crystal & space group & system & theory & remark & result \\
\hline
a-Ga2O3 & - & reaction Ga-O + HF → Ga-F + H-O of one molecule with one Ga-O bond, single reaction site picked for a low TS: breaking bond 1.84 Å, first shell of attacked Ga 4 O, first shell of leaving O 3 Ga, angles to the bond at leaving atom 94° and 118° & transition-state theory on r2SCAN+rVV10 & not checked against measurements; a learned potential made the glass; may be several orders of magnitude too high; the search is unsure in glasses with a metal; the attacked bond doesn't fully break; no tunnelling or back reaction & log10 of the first-order rate constant in s⁻¹ at 25 °C for a molecule adjacent to the bond 11.2; log10 of the reaction rate per bond in s⁻¹ at 25 °C, in equilibrium with the gas at 1 bar 11.2 \\
gas-phase protolysis MoO2(acac)2 + CH3CH(CH3)OH → MoO2(CH3CH(CH3)O)(acac) + Hacac & - & Hacac: acetylacetone (enol), acac: acetylacetonate & ωB97X-D3(BJ) & - & length of the first reactant's molybdenum–oxygen bond undergoing reaction 2.00 Å; Mayer bond order (MBO) of the reactive Mo–O bond in the first reactant 0.95; Hirshfeld stockholder charge of the first reactant's molybdenum atom 0.93 e; separation between the H and O atoms of the second reactant's reacting bond 0.96 Å; Mayer bond order of the reacting H-O bond in the second reactant 0.98 \\
Co & Fm-3m & free-standing (100) nanofilm (thickness 2.94 nm), 17 atomic layers thick, [011] transport at 300 K, states projected onto atom-centered spheres & DFT-PBEsol & a lower magnetic state may have been missed & G_surf/G_total (ballistic, surface states having over 75% of their weight within 5 Å of the surface) 4 % \\
reaction Si3H8* → SiH3SiH2* + SiH3* on Ni-terminated δ-Ni2Si(100) (axes b < a < c) precovered with 5.7 CO per nm² & - & surface cell area 1.05 nm² & RPBE//rev-vdW-DF2 & the layer rearranges into a higher form than its reference, and a lower one may exist; the barrier may be too high, as the path starts above the reactants' lowest state & reverse barrier referenced to the products adsorbed separately 2.11 eV \\
amorphous In-Ga-Zn oxide (In:Ga:Zn = 2:3:1) & - & In atom (bonded to 6 O at 2.15 to 2.27 Å), defect-free, quenched sample 5 & HSE06 on r2SCAN geometries & such values missed their lab check, which had only other elements; a learned potential made the glass & C_Q (e²qQ/h) of ¹¹⁵In -143 MHz \\
clean (2×2) adatom-reconstructed Si(111) surface, with rest atoms, after uptake of 1.3 F atoms/nm² & - & removal of one surface atom as SiF2(g), 1.53 nm² surface cell & rev-vdW-DF2//r2SCAN+rVV10 & not checked against measurements; an upper bound & minimum removal energy over the sites sampled, any ligands coming from the surface 3.36 eV \\
dissociation of adsorbed SiH4 into adsorbed SiH3 and H on the F-covered, Si-terminated NbSi2(10-12) surface (16.3 F nm⁻²) & - & surface cell area 1.53 nm² & harmonic transition-state theory on RPBE//rev-vdW-DF2 & the surface itself rearranges; it may split as it lands; the layer has a lower arrangement that the search missed; the layer rearranges into a higher form than its reference, and a lower one may exist; may include a further rebuilding of the surface; the reactant is unbound in this method, so this means little & log10 of the forward rate constant in s⁻¹ at 200 °C -11.7; log10 of the forward rate constant in s⁻¹ at 300 °C -7.7; log10 of the forward rate constant in s⁻¹ at 400 °C -5.0 \\
HfO2:(Sr,Ta) in the polar Pca2₁ phase, on 6.25% and 12.5% of cation sites respectively & - & relaxed lattice parameters and positions (zero stress), one Hf26Ta4Sr2O64 SQS, no configurational averaging & DFT-HSE06 & not checked against measurements & a-axis length 5.267 Å; lattice constant b 5.046 Å; c-axis lattice parameter 5.103 Å \\
the reaction Ir(CH2CHCH2)(CO)3* → Ir(CH2CHCH2)(CO)2* + CO* on Ir(111) precovered with 7.4 O per nm² & - & 1.61 nm² cell & optB88-vdW//rev-vdW-DF2 & the same calculation in rev-vdW-DF2 missed its lab check on clean surfaces' barriers; the clean surface's value is doubtful & E_TS(covered) − E_TS(clean), both relative to the gas phase 1.33 eV \\
HfO4Zr & Pc & nearest-neighbor W_{Hf}–La_{Zr} pair, polar orthorhombic phase, Hf and Zr in alternate (001) planes, charge -2, spin 3/2, about C1 symmetry, nucleus: Zr with 7 O at 2.05 to 2.22 Å, 3.48 Å from the atom with the most spin & DFT-HSE06 & - & N↑ − N↓ in the atom's Voronoi cell 0.010 electrons; s-orbital spin population in the atom's PAW sphere 0.003 electrons; d contribution to the site's PAW-sphere spin magnetisation 0.007 electrons \\
monoclinic HfO2 & - & nearest-neighbor S_{O}–Mg_{Hf} pair, charge +1, spin 1/2, on the O site with 3 Hf at a mean 2.08 Å, about C1 symmetry, nucleus: O with 4 Hf at 2.12 to 2.37 Å, 3.14 Å from the atom with the most spin & DFT-HSE06 & this charge is never the stable one & spin-up minus spin-down p occupation in the atom's PAW sphere 0.019 electrons \\
reaction RhO(Cp)* → RhO* + (Cp)* on Rh(100) & - & - & optB88-vdW//rev-vdW-DF2 & the same calculation in rev-vdW-DF2 missed its lab check; a bond is so stretched that an adsorbate may be little more than its pieces & energy barrier for the surface reaction from the adsorbed initial state 0.61 eV \\
reaction Mo((CH3)3CNH)((CH3)3CN)N* → Mo((CH3)3CN)2N* + H* on Mo/N-terminated β-Mo2N(001) & - & - & harmonic transition-state theory on r2SCAN+rVV10//rev-vdW-DF2 & the same calculation in rev-vdW-DF2 missed its lab check on barriers; the program warned about an electronic state; the barrier may be far too high, as the path may not begin at the reactant's lowest pose & log10 of the forward rate constant in s⁻¹ at 200 °C 1.9; log10 of the forward rate constant in s⁻¹ at 300 °C 4.0; log10 of the forward rate constant in s⁻¹ at 400 °C 5.4; log10 k_b (s⁻¹ per site, unit coverages) at 300 °C 2.6 \\
gas-phase reaction SiH2I2 + CH3CH2OH → SiH2IOCH2CH3 + HI & - & - & transition-state theory with Eckart tunneling on ωB97M-V//ωB97X-D3(BJ) & this method missed its lab check on rates & log10 of the ratio of reaction rate to collision rate at 100 °C in the high-pressure limit -8.5; log10 of the ratio of reaction rate to collision rate at 200 °C in the high-pressure limit -8.0; log10 of the ratio of reaction rate to collision rate at 300 °C in the high-pressure limit -7.6; log10 of the ratio of reaction rate to collision rate at 400 °C in the high-pressure limit -7.3 \\
tetragonal (P42/nmc) Hf0.5Zr0.5O2 with La on 6.25% of the cation sites, Y on 6.25% of the cation sites and compensating vacancies on 3.12% of the O sites & - & stress-free, one quasi-random Hf14Zr14La2Y2O62 cell & DFT-HSE06 & not checked against measurements; the tetragonal cell is distorted, and is tetragonal only on average & direction-averaged optical permittivity 4.49 \\
Al3Ni2 & P-3m1 & isolated [0001] wire in vacuum, 1.19 nm in diameter,, 40 atoms per unit cell, composition Al24Ni16, T = 300 K, transport along the wire axis & DFT-r2SCAN & not checked against measurements & conductance in the ballistic limit 9.03 G₀; Sharvin conductance per unit area 0.631 ×10¹⁵ S/m²; (G_bal/A)/(G_bal/A)_bulk 1.48; σ/σ_bulk (same constant τ) 0.885 \\